| formula | symmetry | case | functional | remark | result |
|---|---|---|---|---|---|
| magnesium manganese nitride Mg2Mn2N | P4/mmm | - | DFT-LDA | not the ground state | DOS within ~0.2 eV of E_F 0.793 states/eV per atom; spin polarization near E_F -29.53 %; max. atomic spin moment m_s 3.978 μ_B |
| nickel titanium antimonide NiTiSb | F-43m | at the lattice parameters of NiMnSb | DFT-LDA | - | DOS within ~0.2 eV of E_F 1.180 states/eV per atom; average electron speed at the Fermi level 2.373 10⁵ m/s; max. atomic spin moment m_s 0.000 μ_B |
| Ni-Ga-Al compound Ni2GaAl2 | P3m1 | - | PBEsol+SOC | - | DOS within ~0.2 eV of E_F 0.270 states/eV per atom |
| Pt3Cd | Pm-3m | - | RPBE | - | DOS within ~0.2 eV of E_F 0.959 states/eV per atom; average electron speed at the Fermi level 4.069 10⁵ m/s |
| barium titanium niobium oxide Ba2TiNbO6 | P4/mmm | - | GGA-PBEsol | - | DOS within ~0.2 eV of E_F 0.219 states/eV per atom |
| NbTaN2 | P-6m2 | on the lattice of HfTaN2 | WC | - | DOS within ~0.2 eV of E_F 0.206 states/eV per atom; average electron speed at the Fermi level 4.810 10⁵ m/s |
| cesium niobium aluminum boride Cs3NbAl2B3 | P-62m | at the lattice parameters of Cs3NbAl2C3 | GGA-PBE | - | DOS within ~0.2 eV of E_F 0.937 states/eV per atom |
| ordered Ta0.5Nb0.5O2 | Cmmm | at p = 8 GPa | TPSS | - | DOS within ~0.2 eV of E_F 0.447 states/eV per atom |